Simulation summary

hybrid DFT (HSE06) predicts that Cl at an interstitial site in 4H-SiC has a (+1/0) defect level above the top of the valence band of 2.78 eV and a (+1/0) defect level below the bottom of the conduction band of 0.36 eV.
r²SCAN with HSE06 band edges predicts that Al on Si's site in gamma-Y2Si2O7 [P21/c] (remark: further charges may be stable) has a (0/−1) defect level above the top of the valence band of 1.17 eV and a (0/−1) defect level below the bottom of the conduction band of 5.56 eV.
hybrid DFT (HSE06) gives Al at the Ge position adjacent to F at the O position in α-quartz GeO$_2$ (remark: Al_Ge–F_O(-2) is lower with its parts further apart) a (0/−2) defect level above the top of the valence band of 5.45 eV and a (0/−2) defect level below the bottom of the conduction band of 0.02 eV.
r²SCAN with HSE06 band edges gives interstitial H in Cu2MgSnSe4 [I-4] (remark: further charges may be stable) a (+1/−1) defect level above the top of the valence band of 0.94 eV and a (+1/−1) defect level below the bottom of the conduction band of 0.03 eV.